Simulation summary

compound  space group  theory  result
BaScReO6  P312  r2SCAN  electron density-of-states effective mass 2.0 mₑ; effective density of states in the conduction band at 300 K 6.9e+19 per cm³; gap to the next-higher conduction band 0.34 eV; effective mass of holes 1.5 mₑ; density of states effective mass of holes 1.5 mₑ; Nv at 300 K 4.5e+19 per cm³
AuPd9Sb2  P4/mmm, no. 123  r2SCAN  average interband contribution to Im(ε) in the 800–2500 nm range 60
AuMgBa2  Amm2, no. 38  r2SCAN  formation energy from the elements -0.39 eV atom⁻¹
YMnCrO5  P21/c  r2SCAN+U  electron occupation of the 4d subshell per yttrium atom 1.1; yttrium 4d band centre (filled states only, valence band top at zero) -3.92 eV; electron occupation of the 3d subshell per manganese atom 4.9; manganese 3d band centre (filled states only, valence band top at zero) -3.95 eV; electron occupation of the 3d subshell per chromium atom 4.0; chromium 3d band centre (filled states only, valence band top at zero) -3.24 eV
TcCoCl6  C2/m, no. 12  r2SCAN+U+rVV10  mh* along b 4.6 mₑ; effective mass of holes at 17° to the c-axis 4.6 mₑ; hole effective mass mh* at 17° from the (100) normal 5.8 mₑ
La4SiTe3  P2/c, no. 13  r2SCAN+rVV10  DOS at the Fermi level (SOC included) 0.43 per eV per atom
Y5Cu2Ga  I4/mcm  r2SCAN  yttrium 4d density of states at the Fermi energy per eV per yttrium atom 1.35; copper 3d density of states at the Fermi energy per eV per copper atom 0.11; gallium 4s density of states at the Fermi energy per eV per gallium atom 0.047; gallium 4p density of states at the Fermi energy per eV per gallium atom 0.71
Zn4ZrSc  F-43m, no. 216  r2SCAN  Re(ε) at 633 nm -8.7; Im(ε) at 633 nm 15
La2CaO4  Pnma, no. 62  r2SCAN  conduction-band effective mass 1.30 mₑ
HgK2Cl2F2  Pbam, no. 55  r2SCAN  abs(CQ) for Cl 15.8 MHz; highest-frequency Cl NQR line 7.92 MHz; F-site Vzz 5.90 ×10²¹ V/m²; asymmetry parameter of the electric field gradient at F 0.00
ScBeKSe3  Cmcm, no. 63  r2SCAN  K-site Vzz -0.79 ×10²¹ V/m²; asymmetry parameter of the electric field gradient at K 0.50; abs(CQ) for K 1.15 MHz; highest-frequency K NQR line 0.597 MHz; Be-site Vzz -0.27 ×10²¹ V/m²; asymmetry parameter of the electric field gradient at Be 0.63
CdLi2GeBr6  R3, no. 146  r2SCAN+rVV10  ΔE(VB1–VB2) 0.72 eV